First-principles data

r2SCAN+rVV10, from the optical spectrum run on ScMg2Sn [P4/mmm] finished: plasma energy of the free electrons = 4.63 eV
r2SCAN+U run on GdTiTaO6 [P312] finished: volume = 13 Å³ per atom